DFT results

detailed balance with unit sticking on rev-vdW-DF2 predicts that cyclo[CH2CH2CH2CH2CH2] adsorbed on Al-terminated RuAl(100) (remark: this method missed its lab check on binding energies) has a log10 of the rate constant for desorption in s⁻¹ at 200 °C of 11.6, a log10 of the rate constant for desorption in s⁻¹ at 300 °C of 12.2 and a log10 of the rate constant for desorption in s⁻¹ at 400 °C of 12.6.
detailed balance with unit sticking on r2SCAN+rVV10//rev-vdW-DF2 predicts that AlFI2 on the Al/Co-terminated (110) surface of CoAl (remark: the same calculation in rev-vdW-DF2 missed its lab check on binding energies; an adsorbate has partly split; some starts fell apart, so it may be short-lived; the slab's lower magnetic state isn't used) has a log10 of the rate constant for desorption in s⁻¹ at 200 °C of -23.2, a log10 of the rate constant for desorption in s⁻¹ at 300 °C of -16.1 and a log10 of the rate constant for desorption in s⁻¹ at 400 °C of -11.2.
detailed balance with unit sticking on optB88-vdW//rev-vdW-DF2 gives the SiBr2I2 adsorbate on the Si termination of TiSi(210) (axis convention b < c < a) (remark: the same calculation in rev-vdW-DF2 missed its lab check on binding energies; an adsorbate has partly split; some starts fell apart, so it may be short-lived) a log10 of the rate constant for desorption in s⁻¹ at 200 °C of -6.3, a log10 of the rate constant for desorption in s⁻¹ at 300 °C of -2.3 and a log10 of the rate constant for desorption in s⁻¹ at 400 °C of 0.5.
detailed balance with unit sticking on optB88-vdW//rev-vdW-DF2 gives HCHO adsorbed on RhSi(011) (MnP type, b < a < c setting) with Si termination (remark: the same calculation in rev-vdW-DF2 missed its lab check on binding energies) a log10 of the rate constant for desorption in s⁻¹ at 200 °C of 1.0, a log10 of the rate constant for desorption in s⁻¹ at 300 °C of 3.8 and a log10 of the rate constant for desorption in s⁻¹ at 400 °C of 5.7.
detailed balance with unit sticking on optB88-vdW//rev-vdW-DF2 predicts that NiCp(NO) adsorbed on Ni/Si-terminated NiSi(111) (remark: the same calculation in rev-vdW-DF2 missed its lab check on binding energies) has a log10 of the rate constant for desorption in s⁻¹ at 200 °C of -12.4, a log10 of the rate constant for desorption in s⁻¹ at 300 °C of -7.2 and a log10 of the rate constant for desorption in s⁻¹ at 400 °C of -3.6.
detailed balance with unit sticking on optB88-vdW//rev-vdW-DF2 gives AlCl2I on the Al/Ni-terminated (110) surface of NiAl (remark: the same calculation in rev-vdW-DF2 missed its lab check on binding energies; a pose with a barely broken bond is lower; some starts fell apart, so it may be short-lived) a log10 of the rate constant for desorption in s⁻¹ at 200 °C of -2.0, a log10 of the rate constant for desorption in s⁻¹ at 300 °C of 1.3 and a log10 of the rate constant for desorption in s⁻¹ at 400 °C of 3.5.
detailed balance with unit sticking on r2SCAN+rVV10//rev-vdW-DF2 gives SiClF3(ads) on Si-terminated MoSi2(112), tetragonal phase (remark: the same calculation in rev-vdW-DF2 missed its lab check on binding energies) a log10 of the rate constant for desorption in s⁻¹ at 200 °C of 12.9, a log10 of the rate constant for desorption in s⁻¹ at 300 °C of 13.3 and a log10 of the rate constant for desorption in s⁻¹ at 400 °C of 13.5.
detailed balance with unit sticking on rev-vdW-DF2 predicts that cyclo[CH(CH3)CH2CH2CH2CH2CH2](ads) on Mo(110) (remark: this method missed its lab check on binding energies) has a log10 of the rate constant for desorption in s⁻¹ at 200 °C of 8.3, a log10 of the rate constant for desorption in s⁻¹ at 300 °C of 9.7 and a log10 of the rate constant for desorption in s⁻¹ at 400 °C of 10.6.
detailed balance with unit sticking on rev-vdW-DF2 predicts that EtCpH/Rh(111) (EtCpH: 1-ethylcyclopentadiene) (remark: this method missed its lab check on binding energies) has a log10 of the rate constant for desorption in s⁻¹ at 200 °C of -7.0, a log10 of the rate constant for desorption in s⁻¹ at 300 °C of -2.5 and a log10 of the rate constant for desorption in s⁻¹ at 400 °C of 0.7.
detailed balance with unit sticking on rev-vdW-DF2 gives Rh(C2H4)2Cp adsorbed on Al/Rh-terminated RhAl(110) (remark: this method missed its lab check on binding energies) a log10 of the rate constant for desorption in s⁻¹ at 200 °C of 9.6, a log10 of the rate constant for desorption in s⁻¹ at 300 °C of 10.8 and a log10 of the rate constant for desorption in s⁻¹ at 400 °C of 11.7.
detailed balance with unit sticking on optB88-vdW//rev-vdW-DF2 gives HCl/Ir(111) (remark: the same calculation in rev-vdW-DF2 missed its lab check on binding energies) a log10 of the rate constant for desorption in s⁻¹ at 200 °C of 11.3, a log10 of the rate constant for desorption in s⁻¹ at 300 °C of 11.6 and a log10 of the rate constant for desorption in s⁻¹ at 400 °C of 11.9.
detailed balance with unit sticking on optB88-vdW//rev-vdW-DF2 predicts that SiCl3OC(CH3)(CHC(CH3)(O)) adsorbed on Si-terminated PtSi(011) (axes b < a < c) (remark: the same calculation in rev-vdW-DF2 missed its lab check on binding energies; a lower, chelated state may have been missed) has a log10 of the rate constant for desorption in s⁻¹ at 200 °C of -9.0, a log10 of the rate constant for desorption in s⁻¹ at 300 °C of -4.1 and a log10 of the rate constant for desorption in s⁻¹ at 400 °C of -0.7.
detailed balance with unit sticking on optB88-vdW//rev-vdW-DF2 gives PH3 adsorbed on Co/Si-terminated CoSi2(110) (remark: the same calculation in rev-vdW-DF2 missed its lab check on binding energies) a log10 of the rate constant for desorption in s⁻¹ at 200 °C of 2.1, a log10 of the rate constant for desorption in s⁻¹ at 300 °C of 4.5 and a log10 of the rate constant for desorption in s⁻¹ at 400 °C of 6.1.
detailed balance with unit sticking on rev-vdW-DF2 predicts that SiFI3 adsorbed on Ni-terminated δ-Ni2Si(100) (axes b < a < c) (remark: this method missed its lab check on binding energies) has a log10 of the rate constant for desorption in s⁻¹ at 200 °C of -0.9, a log10 of the rate constant for desorption in s⁻¹ at 300 °C of 2.3 and a log10 of the rate constant for desorption in s⁻¹ at 400 °C of 4.4.
detailed balance with unit sticking on RPBE//rev-vdW-DF2 predicts that TiI3(ads) on the mixed Si–Ti termination of C54-TiSi2(131) (unit cell edges a < b < c) (remark: the same calculation in rev-vdW-DF2 missed its lab check on binding energies) has a log10 of the rate constant for desorption in s⁻¹ at 200 °C of -12.1, a log10 of the rate constant for desorption in s⁻¹ at 300 °C of -6.8 and a log10 of the rate constant for desorption in s⁻¹ at 400 °C of -3.1.
detailed balance with unit sticking on r2SCAN+rVV10//rev-vdW-DF2 gives O2 adsorbed on Ru/Si-terminated CsCl-type RuSi(110) (remark: the same calculation in rev-vdW-DF2 missed its lab check on binding energies) a log10 of the rate constant for desorption in s⁻¹ at 200 °C of 0.6, a log10 of the rate constant for desorption in s⁻¹ at 300 °C of 3.3 and a log10 of the rate constant for desorption in s⁻¹ at 400 °C of 5.3.
detailed balance with unit sticking on rev-vdW-DF2 gives AlH2(CH3O) adsorbed on Al-terminated Al3Ta(110) (remark: this method missed its lab check on binding energies) a log10 of the rate constant for desorption in s⁻¹ at 200 °C of -8.0, a log10 of the rate constant for desorption in s⁻¹ at 300 °C of -3.6 and a log10 of the rate constant for desorption in s⁻¹ at 400 °C of -0.5.
detailed balance with unit sticking on rev-vdW-DF2 predicts that N2O/Co(0001) (remark: this method missed its lab check on binding energies; some starts fell apart, so it may be short-lived) has a log10 of the rate constant for desorption in s⁻¹ at 200 °C of 7.7, a log10 of the rate constant for desorption in s⁻¹ at 300 °C of 9.2 and a log10 of the rate constant for desorption in s⁻¹ at 400 °C of 10.2.
detailed balance with unit sticking on RPBE//rev-vdW-DF2 predicts that F adatom on Ru(0001) (remark: the same calculation in rev-vdW-DF2 missed its lab check on binding energies) has a log10 of the rate constant for desorption in s⁻¹ at 200 °C of -25.0, a log10 of the rate constant for desorption in s⁻¹ at 300 °C of -18.2 and a log10 of the rate constant for desorption in s⁻¹ at 400 °C of -13.4.
detailed balance with unit sticking on RPBE//rev-vdW-DF2 predicts that AlH2(CH3) on Al-terminated γ-TiAl(110) (remark: the same calculation in rev-vdW-DF2 missed its lab check on binding energies) has a log10 of the rate constant for desorption in s⁻¹ at 200 °C of 1.9, a log10 of the rate constant for desorption in s⁻¹ at 300 °C of 4.5 and a log10 of the rate constant for desorption in s⁻¹ at 400 °C of 6.3.
detailed balance with unit sticking on rev-vdW-DF2 predicts that CH4 adsorbed on Si-terminated ZrSi2(021) (axes c < a < b) (remark: this method missed its lab check on binding energies) has a log10 of the rate constant for desorption in s⁻¹ at 200 °C of 11.3, a log10 of the rate constant for desorption in s⁻¹ at 300 °C of 11.3 and a log10 of the rate constant for desorption in s⁻¹ at 400 °C of 11.3.
detailed balance with unit sticking on r2SCAN+rVV10//rev-vdW-DF2 gives NO on the Al/Sc-terminated (111) surface of Al3Sc (remark: the same calculation in rev-vdW-DF2 missed its lab check on binding energies) a log10 of the rate constant for desorption in s⁻¹ at 200 °C of -16.7, a log10 of the rate constant for desorption in s⁻¹ at 300 °C of -10.8 and a log10 of the rate constant for desorption in s⁻¹ at 400 °C of -6.7.
detailed balance with unit sticking on RPBE//rev-vdW-DF2 gives ZnF2 adsorbed on W(110) (remark: the same calculation in rev-vdW-DF2 missed its lab check on binding energies; an adsorbate has partly split; some starts fell apart, so it may be short-lived) a log10 of the rate constant for desorption in s⁻¹ at 200 °C of -4.4, a log10 of the rate constant for desorption in s⁻¹ at 300 °C of -1.1 and a log10 of the rate constant for desorption in s⁻¹ at 400 °C of 1.2.
detailed balance with unit sticking on r2SCAN+rVV10//rev-vdW-DF2 gives SiHI3 on Si-terminated TaSi2(10-12) (remark: the same calculation in rev-vdW-DF2 missed its lab check on binding energies) a log10 of the rate constant for desorption in s⁻¹ at 200 °C of 10.8, a log10 of the rate constant for desorption in s⁻¹ at 300 °C of 11.9 and a log10 of the rate constant for desorption in s⁻¹ at 400 °C of 12.6.